Simulation summary

| Formula | System | Method | Remark | Result |
|---|---|---|---|---|
| In0.5625Al0.4375As0.8125P0.1875/In0.9375Al0.0625P on InP(110) | - | HSE06+SOC | - | conduction band discontinuity ΔE_c (positive if higher in In₀.₉₃₇₅Al₀.₀₆₂₅P) -0.141 eV; valence band discontinuity ΔE_v (positive if higher in In₀.₅₆₂₅Al₀.₄₃₇₅As₀.₈₁₂₅P₀.₁₈₇₅) 0.183 eV; calculated band gap E_g of In₀.₅₆₂₅Al₀.₄₃₇₅As₀.₈₁₂₅P₀.₁₈₇₅ 1.425 eV; calculated band gap E_g of In₀.₉₃₇₅Al₀.₀₆₂₅P 1.468 eV |
| Ho/Ga₂AsP (001) interface | - | r2SCAN meta-GGA | - | interfacial energy -4.15 J/m2 |
| Al (110) (Fm3̄m) with a SiO₂ (100) (P4₁2₁2) overlayer | - | r2SCAN+rVV10 | this method missed its lab check | out-of-plane static dielectric constant of the film material (bulk value) 4.10; bulk-crystal electronic permittivity of the film material in the film's out-of-plane direction 2.25 |
| Si-on-Ga or Si-on-In substitutional defect at the interface of In₀.₂₅Ga₀.₇₅As on (001) GaAs | 1.56×10¹⁴/cm² | r2SCAN meta-GGA | - | ΔE (substituting for Ga in bulk GaAs, relative to the main interface site) 0.06 eV; energy at the Ga site in the seventh atomic layer of GaAs relative to the main interface site 0.05 eV; E(Ga site, GaAs atomic layer 3) − E(main interface site) 0.00 eV; relative energy when substituting for Ga in the first GaAs atomic layer (main interface site = 0) 0.02 eV; relative energy (Ga site in the 2nd atomic layer of In₀.₂₅Ga₀.₇₅As vs. main interface site) 0.02 eV; ΔE (substituting for Ga in bulk In₀.₂₅Ga₀.₇₅As, relative to the main interface site) -0.03 eV |
| Mo3Si on BeTe(001) | - | r2SCAN with HSE06 band edges | this method failed a lab check: a barrier's change between two contacts on one III–V crystal; this method failed a lab check: a barrier's change between two nitrides or other such compounds on Si or Ge | n-type barrier height 1.94 eV; p-type barrier height 0.47 eV |
| La₂O₃ (0001) (P3̄m1) on top of NaBr (110) (Fm3̄m) | - | r2SCAN+rVV10 with HSE06 band edges | - | valence band discontinuity ΔE_v (positive if higher in La₂O₃) 0.81 eV; conduction band discontinuity ΔE_c (positive if higher in La₂O₃) 0.75 eV |
| BeCu/6H-SiC (0001) interface | - | r2SCAN with HSE06 band edges | this method failed its lab check | n-type barrier height 1.12 eV; p-type barrier height 1.78 eV |
| TiPtGe (110) (F4̄3m) with a Na (110) (Im3̄m) overlayer | - | r2SCAN+rVV10 | this method failed a lab check: work of separation | interface separation energy 1.68 J/m2 |
| amorphous SiO₂/predominantly crystalline HfO₂ with an oxide layer of 75% yttrium and 25% scandium | - | r2SCAN with HSE06's opening | a learned potential made the glass | calculated VBM-to-CBM gap of the slab 4.952 eV |
| film of Nb₃Au (100) (Pm3̄n) on La₂SiO₅ (100) (P2₁/c) | - | r2SCAN+rVV10 with HSE06 band edges | this method failed a lab check: a barrier's change between two metals on one substrate | n-type barrier height 2.39 eV; p-type barrier height 3.86 eV |
| VRh₃/CdZnTe₂ (001) interface | - | r2SCAN meta-GGA | - | interfacial energy 0.79 J/m2 |
| I-42d AgInS2(110) on I-42d ZnSnP2(110) | - | r2SCAN+rVV10 | not checked against measurements | valence band discontinuity ΔE_v (positive if higher in AgInS₂) -0.36 eV; conduction band discontinuity ΔE_c (positive if higher in AgInS₂) -0.86 eV |
| Ni₃Si/Si (110) interface, with interfacial Y | - | r2SCAN meta-GGA | - | interfacial energy 0.14 J/m2 |
| Cu₂CdSiTe₄ (001) (I4̄2m) with a MoSi₂ (001) (I4/mmm) overlayer | - | r2SCAN+rVV10 | this method failed a lab check: work of separation | interface separation energy 1.24 J/m2 |
| 1L ZrS₂/Ni (111) interface | - | r2SCAN+rVV10 with HSE06 band edges | this method failed a lab check: a barrier's change between two contacts, against spectra | n-type barrier height 0.45 eV; p-type barrier height 1.536 eV |
| P6/mmm YB2(10-11) on R-3 TiNb3O6(11-20) | - | r2SCAN+rVV10 | - | shortest nearest-neighbor distance across the interface 1.48 angstrom; interface dipole barrier -1.32 eV |
| Ia-3 Sc2O3(100) on P2/c ScNbO4(010) | - | r2SCAN+rVV10 | - | interface separation energy 1.49 J/m2; shortest nearest-neighbor distance across the interface 2.01 angstrom; interface dipole barrier 0.20 eV |
| 1L WS₂/Zr (0001) interface | - | r2SCAN+rVV10 | - | W_ad (unrelaxed) 2.606 J/m2; height of the monolayer above the substrate surface 1.837 angstrom; WF of the contact 4.419 eV; change in vacuum level upon adsorption of the 2D material 0.082 eV |
| P4/mmm TaRu(111) on P21/c Pd7Se2(001) | - | r2SCAN+rVV10 | - | interface separation energy 4.39 J/m2; shortest nearest-neighbor distance across the interface 2.53 angstrom; contact potential across the interface -1.78 eV |
| InI (001) (Cmcm) on top of MoTe₂ (0001) (P6₃/mmc) | - | r2SCAN+rVV10 with HSE06 band edges | - | valence band discontinuity ΔE_v (positive if higher in InI) 0.29 eV; conduction band discontinuity ΔE_c (positive if higher in InI) 0.50 eV |
| MgSiAs₂ (110) (I4̄2d) with a BeTe (110) (F4̄3m) overlayer | - | r2SCAN+rVV10 | - | interface separation work (W_sep) 0.55 J/m2; distance between the closest film and substrate atoms 2.21 angstrom; interface dipole potential step 0.12 eV |
| Ta5Si3 on InAs(001) | - | r2SCAN meta-GGA | - | interfacial energy 0.89 J/m2 |
| film of As (0001) (R3̄m) on AgGaS₂ (110) (I4̄2d) | - | r2SCAN+rVV10 with HSE06 band edges | this method failed a lab check: a barrier's change between two metals on one substrate | n-type barrier height 0.75 eV; p-type barrier height 1.52 eV |
| RuGa/Ge (110) interface | - | r2SCAN with HSE06 band edges | this method failed its lab check | n-type barrier height 0.58 eV; p-type barrier height 0.07 eV |